Calculated properties

| Compound | System | Method | Result |
|---|---|---|---|
| gaseous PtF2⁺ | quartet, cation of: platinum difluoride | ωB97X-D3(BJ) | Hirshfeld charge on Pt 1.12 e; q_Hirshfeld per F atom -0.06 e; Hirshfeld ρ_s(Pt) 2.17; Hirshfeld spin density on each fluorine atom 0.41 |
| gaseous PtMe2⁻ | doublet, anion of: dimethylplatinum | ωB97X-D3(BJ) | Hirshfeld charge on Pt -0.18 e; Hirshfeld group charge of each methyl ligand -0.41 e; Hirshfeld ρ_s(Pt) 0.73; Hirshfeld spin density on each methyl ligand 0.14 |
| gaseous PtO | name: platinum monoxide | ωB97X-D3(BJ) | Hirshfeld charge on Pt 0.20 e; Hirshfeld charge on O -0.20 e; Hirshfeld ρ_s(Pt) 1.05; Hirshfeld ρ_s(O) 0.95 |
| gaseous PtOBr⁺ | triplet, cation of: bromooxoplatinum | ωB97X-D3(BJ) | Hirshfeld charge on Pt 0.82 e; Hirshfeld charge on O 0.01 e; Hirshfeld charge on Br 0.17 e; Hirshfeld ρ_s(Pt) 0.89; Hirshfeld ρ_s(O) 1.03; Hirshfeld ρ_s(Br) 0.08 |
| gaseous Pt(CO)3⁺ | doublet, cation of: tricarbonylplatinum | ωB97X-D3(BJ) | Hirshfeld charge on Pt 0.40 e; net Hirshfeld charge of each carbonyl (CO) ligand 0.20 e; Hirshfeld ρ_s(Pt) 0.71; net spin population on each carbon monoxide ligand by Hirshfeld partitioning 0.09 |
| gaseous Pt(PF3)3⁻ | doublet, anion of: tris(trifluorophosphine)platinum | ωB97X-D3(BJ) | Hirshfeld charge on Pt -0.17 e; Hirshfeld charge on each trifluorophosphine ligand -0.28 e; Hirshfeld ρ_s(Pt) 0.27; Hirshfeld spin population on each trifluorophosphine ligand 0.24 |
| gaseous PtI4 | name: platinum tetraiodide | ωB97X-D3(BJ) | Hirshfeld charge on Pt 0.25 e; q_Hirshfeld per I atom -0.06 e; Hirshfeld ρ_s(Pt) 0.72; Hirshfeld spin density on each iodine atom 0.32 |
| gaseous PtMe2 | name: dimethylplatinum | ωB97X-D3(BJ) | Hirshfeld charge on Pt 0.19 e; Hirshfeld group charge of each methyl ligand -0.10 e |